Computed values

Compound  Symmetry  Case  Theory  Remark  Result
Sr2BN2F  Pnma, No. 62  substitutional Si impurity at the B site (Si_{B}), optimal growth conditions for forming the defect  r2SCAN with HSE06 band edges  -  formation energy with Fermi level at valence band top (charge +1) 1.38 eV; formation energy with Fermi level at valence band top (charge 0) 2.61 eV; formation energy with Fermi level at valence band top (charge -1) 4.54 eV; formation energy with Fermi level at valence band top (charge -2) 8.32 eV; formation energy with Fermi level at valence band top (charge -3) 12.71 eV
ZnAlSbTe  R3m, No. 160  substitutional C impurity at the Sb site (C_{Sb})  r2SCAN+rVV10 with HSE06 band edges  -  transition level above valence band (0/-1) 0.05 eV; transition level below conduction band (0/-1) 2.00 eV
beta-anhydrous magnesium sulfate  -  Mg vacancy (V_{Mg}), optimal growth conditions for forming the defect  r2SCAN with HSE06 band edges  -  formation energy with Fermi level in mid gap -0.69 eV
ordered Ga0.8Al0.2Sb  R3m, No. 160  Sb vacancy (V_{Sb}), 3a site at x = 0, y = 0, z = 0.25, growth conditions giving the lowest defect formation energy  r2SCAN+rVV10 with HSE06 band edges  further charges may be stable  formation energy with Fermi level in mid gap 2.32 eV
calcium diazide (Ca(N3)2)  Fddd, No. 70  N vacancy (V_{N}), 16g site at fractional coordinates 0.12, 0.12, 0.5, in equilibrium with the competing phases the host would decompose into  r2SCAN with HSE06 band edges  -  formation energy with Fermi level in mid gap -0.48 eV
Cu2GaAlTe4  I-42m, No. 121  (101) surface, terminated by half a plane of Ga over Te, from the bulk band edges  HSE06 hybrid DFT  -  ionization potential 5.41 eV
ZrIrSn  P-62m  (0001) surface, ending in Ir2Sn3 over Zr3Ir  r2SCAN meta-GGA  -  work function 4.62 eV
ordered Sc0.5Al0.5N  Pmc2_1, No. 26  substitutional Fe impurity at the Sc site (Fe_{Sc})  r2SCAN with HSE06 band edges  -  transition level above valence band (+3/+2) 0.01 eV; transition level below conduction band (+3/+2) 4.22 eV; transition level above valence band (+2/+1) 0.51 eV; transition level below conduction band (+2/+1) 3.72 eV; transition level above valence band (+1/0) 0.93 eV; transition level below conduction band (+1/0) 3.30 eV
half-Heusler YPdSb  -  (100) surface, terminated by half a plane of Pd over YSb  r2SCAN meta-GGA  -  work function 3.49 eV
AgCd2AtO6  R3, No. 146  -  r2SCAN meta-GGA  -  formation energy -0.64 eV/atom
CaTa4O11  P6322  Ca migration by the interstitial mechanism, charge: 2, path: the easiest  r2SCAN on a learned potential's paths  -  migration barrier 1.74 eV
NaErS2  R-3m, No. 166  H at an interstitial site (H_{i})  r2SCAN with HSE06 band edges  4f levels left out  transition level above valence band (+1/-1) 2.08 eV; transition level below conduction band (+1/-1) 1.17 eV